Computed values

In experiments on PbO2 (P42/mnm), the density is 9.3 g/cm³ and the cohesive energy is 232 kcal/mol, or 3.35 eV per atom. At the r²SCAN level, plumbic oxide (PbO2) (I4/m) shows a density of 7.49 g/cm³, an energy above competing phases of 76 meV/atom and a cohesive energy of 3.72 eV/atom.
According to r²SCAN, IrSnI5 (P41) (spin-restricted) has a density of 4.15 g/cm³ and a cohesive energy of 2.70 eV/atom.
At the r2SCAN+rVV10 level, Cs5Ba4Ta4O16 (Cmmm) shows a density of 6.02 g/cm³, an energy above competing phases of 36 meV/atom, a cohesive energy of 6.04 eV/atom and a states at Fermi level of 0.05 per eV per atom.
According to PBEsol, ReTiB3 (Cmcm) has a density of 9.90 g/cm³, an energy above competing phases of 80 meV/atom and a states at Fermi level of 0.22 per eV per atom.
According to r2SCAN+rVV10, Fr3C8 (R-3m) has a density of 3.82 g/cm³, an energy above competing phases of 14 meV/atom and a states at Fermi level of 0.42 per eV per atom.
At the r²SCAN level, La3Co4Si4I (I-4m2) shows a density of 5.98 g/cm³, an energy above competing phases of 9 meV/atom, a cohesive energy of 5.01 eV/atom and a states at Fermi level of 0.54 per eV per atom.
According to r²SCAN, YUO4 (R-3m) has a density of 8.44 g/cm³, an energy above competing phases of -25 meV/atom and a cohesive energy of 7.28 eV/atom.
At the r²SCAN level, W4Co2O11Te2 (I4/mmm) shows a density of 7.07 g/cm³, an energy above competing phases of 72 meV/atom, a cohesive energy of 5.83 eV/atom and a states at Fermi level of 0.23 per eV per atom.
At the r²SCAN level, half-Heusler SnInLi shows a density of 5.25 g/cm³, an energy above competing phases of -43 meV/atom, a cohesive energy of 2.70 eV/atom and a states at Fermi level of 0.02 per eV per atom.
Experiment gives NdGaO3 (perovskite, Pnma) a density of 7.561 g/cm³ (from unit-cell volume). At the r²SCAN level, NdGaO3 (R-3c) shows a density of 7.58 g/cm³ and an energy above competing phases of 12 meV/atom.
In experiments on Ag2Te (P21/c), the density is 8.318 g/cm³ (artificial material, specific gravity) and the cohesive energy is 2.82 eV per atom (heats of formation). According to r2SCAN+rVV10, disilver telluride (Ag2Te) (P212121) has a density of 8.34 g/cm³, an energy above competing phases of 6 meV/atom and a cohesive energy of 3.01 eV/atom.
At the r²SCAN level, CaCu3Al4O12 (Im-3) shows a density of 4.90 g/cm³, an energy above competing phases of 56 meV/atom, a cohesive energy of 5.31 eV/atom and a states at Fermi level of 0.43 per eV per atom.
At the r2SCAN+rVV10 level, TiSrN2 (P4/nmm) shows a density of 4.72 g/cm³ and a cohesive energy of 5.79 eV/atom.
According to r2SCAN+rVV10, GaYLaN3 (C2/c) has a density of 6.50 g/cm³ and a cohesive energy of 5.71 eV/atom.
At the r²SCAN level, AuNb2TaC2S (P3m1) shows a density of 10.27 g/cm³, an energy above competing phases of 87 meV/atom, a cohesive energy of 6.73 eV/atom and a states at Fermi level of 0.43 per eV per atom.
According to r2SCAN+rVV10, Li9Ag3As4 (I-42m) has a density of 4.75 g/cm³, an energy above competing phases of 38 meV/atom and a cohesive energy of 2.85 eV/atom.
According to r2SCAN+rVV10, LiNa2CN2 (P4/nmm) has a density of 1.63 g/cm³, an energy above competing phases of 50 meV/atom, a cohesive energy of 4.06 eV/atom and a states at Fermi level of 0.11 per eV per atom.
According to r²SCAN, 1T-Sc2CCl2 (P-3m1) has a density of 3.06 g/cm³, an energy above competing phases of -60 meV/atom and a cohesive energy of 5.48 eV/atom.
At the r2SCAN+rVV10 level, KSr2ThCu3Zn (P3m1) shows a density of 4.63 g/cm³, an energy above competing phases of 41 meV/atom, a cohesive energy of 3.25 eV/atom and a states at Fermi level of 0.75 per eV per atom.
In the lab, V2MgO4 (magnesiocoulsonite, spinel, Fd-3m) shows a density of 4.31 g/cm³ (natural mineral). At the r2SCAN+U level, V2MgO4 (I41/a) shows a density of 4.22 g/cm³ and an energy above competing phases of -32 meV/atom.
At the r2SCAN+rVV10 level, Cs2C14Te3 (P1) shows a density of 3.41 g/cm³, an energy above competing phases of 59 meV/atom, a cohesive energy of 6.34 eV/atom and a states at Fermi level of 0.10 per eV per atom.
According to r²SCAN, NbHfO4 (P21212) has a density of 7.66 g/cm³, an energy above competing phases of 79 meV/atom, a cohesive energy of 7.25 eV/atom and a states at Fermi level of 0.03 per eV per atom.
According to r²SCAN, TbNdCs2Te4 (Pmma) has a density of 5.47 g/cm³ and an energy above competing phases of 2 meV/atom.
At the PBEsol level, ordered RuGe0.125Si0.875 (Pm-3m) shows a density of 8.97 g/cm³, an energy above competing phases of 11 meV/atom and a states at Fermi level of 0.14 per eV per atom.